DFT results

Crystal  System  Method  Remark  Thermochemical threshold at 0 K [eV]
gas-phase dissociative electron attachment e⁻ + MoO2(OiPr) → MoO(OiPr) + O⁻  -  B2GP-PLYP-D3(BJ)//ωB97X-D3(BJ)  not checked against measurements  5.21
gas-phase dissociative electron attachment e⁻ + InCl2(OSiMe3) → InCl2⁻ + OSiMe3  -  r²SCAN-D4//ωB97X-D3(BJ)  not checked against measurements  0.26
the gas-phase dissociative ionization e⁻ + TaCl(OMe) → Ta(OMe) + Cl⁺ + 2 e⁻  -  PBE0-D3(BJ)//ωB97X-D3(BJ)  not checked against measurements; a ground state's spin is unsure  18.39
gas-phase dissociative ionization e⁻ + BEtCl2 → BEtCl⁺ + Cl + 2 e⁻  -  ωB97M-V//ωB97X-D3(BJ)  not checked against measurements  11.74
gas-phase dipolar dissociation e⁻ + RuF₂(CO) → RuF₂⁻ + CO⁺ + e⁻  -  ωB97M-V//ωB97X-D3(BJ)  not checked against measurements  13.12
gas-phase ion-pair formation e⁻ + Si(OH)2(OMe)2 → Si(OH)(OMe)2⁺ + OH⁻ + e⁻  -  ωB97M-V//ωB97X-D3(BJ)  not checked against measurements  10.37
gas-phase dissociative electron attachment e⁻ + SnH2Me2 → SnH2Me + CH3⁻  -  CCSD(T)//ωB97X-D3(BJ)  not checked against measurements  2.91
electron-induced dipolar dissociation of gaseous RuH(PF$_{3}$)$_{4}$ into RuH(PF$_{3}$)$_{3}$⁺ and PF$_{3}$⁻  -  r²SCAN-D4//ωB97X-D3(BJ)  not checked against measurements  9.31
dissociative ionization of gaseous RuBr(CO)$_{4}$ by electron impact to give RuBr(CO)$_{3}$ + CO⁺ + 2 e⁻  -  B2GP-PLYP-D3(BJ)//ωB97X-D3(BJ)  not checked against measurements  15.25
the gas-phase dissociative ionization e⁻ + ZrCl3(Me-amd) → ZrCl2(Me-amd) + Cl⁺ + 2 e⁻  Me-amd: N,N'-dimethylacetamidinato  r²SCAN-D4//ωB97X-D3(BJ)  not checked against measurements  17.82
the gas-phase dissociative electron attachment e⁻ + Pt(CO)2 → Pt(CO)⁻ + CO  -  B2GP-PLYP-D3(BJ)//ωB97X-D3(BJ)  not checked against measurements  0.95
the gas-phase dissociative electron attachment e⁻ + Rh(Me-amd) → Rh + Me-amd⁻  Me-amd: N,N'-dimethylacetamidinato  ωB97M-V//ωB97X-D3(BJ)  not checked against measurements; a ground state's spin is unsure; an atom's spin-orbit lowering may be too small  1.33
gas-phase ion-pair formation e⁻ + SiCl3(Me-amd) → SiCl3⁻ + Me-amd⁺ (rearranged) + e⁻  Me-amd: N,N'-dimethylacetamidinato  ωB97M-V//ωB97X-D3(BJ)  not checked against measurements  9.56
gas-phase dissociative ionization e⁻ + Ir(CO)(PMe3) → Ir(CO) + PMe3⁺ + 2 e⁻  -  B2GP-PLYP-D3(BJ)//ωB97X-D3(BJ)  not checked against measurements  10.19
gas-phase ion-pair formation e⁻ + Sn(allyl)Me3 → Sn(allyl)Me2⁺ + CH3⁻ + e⁻  -  ωB97M-V//ωB97X-D3(BJ)  not checked against measurements  8.99
TaH$_{2}$Cl⁻ formation by electron attachment to gas-phase TaH$_{2}$Cl$_{2}$ with loss of a neutral chlorine atom  -  r²SCAN-D4//ωB97X-D3(BJ)  not checked against measurements; a ground state's spin is unsure  3.99